DFT results

[PBE] tetragonal Al4 Ba1 Pb1 Te8 (space group P422), biaxially strained by +3% in the (001) plane: energy relative to the unstrained cell = 7.992 meV/atom, mean in-plane stress, positive in tension = 1.176 GPa
[PET-MAD-S 1.6 (machine-learned potential)] monoclinic In1 N2 Sc1 (space group C2/m), uniaxial strain ∥ [001]: +2.4%, transverse dimensions constant: energy relative to the unstrained cell = 7.301 meV/atom, uniaxial stress, positive in tension = 8.064 GPa
[SevenNet-l3i5 (machine-learned potential)] ZrTiN2 (space group R-3m), -1.6% biaxial strain in the (0001) plane: energy relative to the unstrained cell = 7.271 meV/atom, mean in-plane stress, positive in tension = -6.779 GPa
[SevenNet-l3i5 (machine-learned potential)] brannerite-type ThTi₂O₆, uniaxial strain ∥ [001]: +3%, transverse dimensions constant: energy relative to the unstrained cell = 8.728 meV/atom, uniaxial stress, positive in tension = 6.759 GPa
[PET-MAD-S 1.6 (machine-learned potential)] monoclinic C3 Ge1 Si4 (space group Pm), biaxially strained by -1% in the (001) plane: energy relative to the unstrained cell = 2.879 meV/atom, mean in-plane stress, positive in tension = -3.817 GPa
[LAK] wurtzite AlN, biaxially strained by +1.5% in the (0001) plane, cell otherwise fixed: energy relative to the unstrained cell = 7.691 meV/atom, mean in-plane stress, positive in tension = 7.723 GPa
[PBEsol] tetragonal Ge2 Si1 Sn1 (space group I4̄2d), biaxially strained by +3% in the (001) plane, cell otherwise fixed: energy relative to the unstrained cell = 18.58 meV/atom, mean in-plane stress, positive in tension = 3.886 GPa
[EAM (force field)] trigonal Ag2 Al5 Co1 (space group P3̄m1), [0001] axis strained uniaxially by +0.8% (remark: doubtful: it relaxed to a cell whose proportions differ from the given one's by over 8%): energy relative to the unstrained cell = 0.252 meV/atom, uniaxial stress, positive in tension = 0.640 GPa
[Stillinger-Weber (force field)] orthorhombic Hg2 S4 Se1 Zn3 (space group Imm2), [100]–[010] shear strain: +4.5%: energy relative to the unstrained cell = 2.607 meV/atom, shear stress = 0.833 GPa
[PET-OMat-S (machine-learned potential)] hexagonal VSi₂, biaxially strained by -3% in the (101̄0) plane: energy relative to the unstrained cell = 33.73 meV/atom, mean in-plane stress, positive in tension = -14.72 GPa
[PBE] orthorhombic Br2 Cd3 Cl2 F2 (space group Fmmm), [001] axis strained uniaxially by +0.5%: energy relative to the unstrained cell = 0.038 meV/atom, uniaxial stress, positive in tension = 0.147 GPa
[PBE+D3(BJ)] LiHgP (space group F-43m), +2% biaxial strain in the (111) plane: energy relative to the unstrained cell = 5.474 meV/atom, mean in-plane stress, positive in tension = 2.275 GPa
[GFN1-xTB (tight binding)] orthorhombic Ag5 Cl3 I2 (space group Immm), biaxially strained by +1% in the (001) plane: energy relative to the unstrained cell = 0.889 meV/atom, mean in-plane stress, positive in tension = 0.576 GPa
[PET-OMAD-S (machine-learned potential)] T2-V₅B₂Si, [110] axis strained uniaxially by +2%: energy relative to the unstrained cell = 4.974 meV/atom, uniaxial stress, positive in tension = 7.246 GPa
[MACE-MPA-0 (machine-learned potential)] MnFePd3Ni3 (space group Amm2), -0.75% uniaxial strain along [010]: energy relative to the unstrained cell = 0.314 meV/atom, uniaxial stress, positive in tension = -1.004 GPa
[PBEsol] rhombohedral Al1 In3 N4 (space group R3m), biaxially strained by -3% in the (101̄0) plane, cell otherwise fixed (remark: doubtful): energy relative to the unstrained cell = 30.75 meV/atom
[PET-OMAD-S (machine-learned potential)] orthorhombic Ge1 Si1 (space group Pmma), biaxially strained by -3% in the (010) plane, cell otherwise fixed: energy relative to the unstrained cell = 23.59 meV/atom, mean in-plane stress, positive in tension = -6.262 GPa
[SevenNet-0 (machine-learned potential)] KCrS2 (space group R-3m), -1.2% biaxial strain in the (0001) plane: energy relative to the unstrained cell = 2.053 meV/atom, mean in-plane stress, positive in tension = -1.341 GPa
[PBEsol] InGa2AlP4 (space group Amm2), -3% biaxial strain in the (100) plane, other dimensions held: energy relative to the unstrained cell = 25.28 meV/atom, mean in-plane stress, positive in tension = -6.565 GPa
[MACE-MPA-0 (machine-learned potential)] In2AlP2Sb (space group Imm2), -2% biaxial strain in the (001) plane: energy relative to the unstrained cell = 5.246 meV/atom, mean in-plane stress, positive in tension = -1.572 GPa
[PET-OMAD-S (machine-learned potential)] Hf3Zr2C2N3 (space group R3m), -0.8% biaxial strain in the (0001) plane: energy relative to the unstrained cell = 2.095 meV/atom, mean in-plane stress, positive in tension = -3.566 GPa
[MACE-MPA-0 (machine-learned potential)] trigonal Al3 As1 P2 (space group P3̄m1), biaxially strained by +3% in the (0001) plane, cell otherwise fixed: energy relative to the unstrained cell = 19.55 meV/atom, mean in-plane stress, positive in tension = 5.770 GPa
[PBEsol] PbSb2O6-type CaSb₂O₆, [11̄00] axis strained uniaxially by +1.5%: energy relative to the unstrained cell = 1.621 meV/atom, uniaxial stress, positive in tension = 2.701 GPa
[revPBE] rhombohedral Cd1 Ge1 Mg1 O6 Si1 (space group R3), biaxially strained by +0.75% in the (0001) plane (remark: doubtful: it includes the strain energy of another functional's geometry): energy relative to the unstrained cell = -1.004 meV/atom